We ran r²SCAN+rVV10 on the reaction CH3* + H* → CH4(g) (recombinative desorption) at the two atoms of one dimer (Ge-CH3 and Ge-H) on Ge(001)-(2×1):Cl surface, apart from the reacting sites (in-plane supercell area 2.56 nm²) and found that its zero point energy correction to the activation barrier from the path's start is -0.11 eV and its ZPE correction to the reaction energy, with separated products as the final state is 0.01 eV. When the reaction SiH2CH3* → SiH2* + CH3* (decomposition of an adsorbed fragment; the group's CH3 moves to a surface Si atom that is two bonds from its site, and its Si atom bonds to a surface Si atom that is bonded to its site) at two neighbouring rebonded atoms at a step's foot (Si-SiH2CH3 and Si-H) on otherwise clean, 2×1-reconstructed (001) face of silicon with rebonded steps of type SB (in-plane supercell area 4.73 nm²) is calculated with r²SCAN+rVV10 (remark: a bare dimer is flat rather than buckled in some state; its electronic state is in doubt; the steps were kept buckled, though a level form with spins is lower in some methods), the ZPE contribution to the activation energy is -0.04 eV and the change in zero-point energy on reaction is 0.01 eV.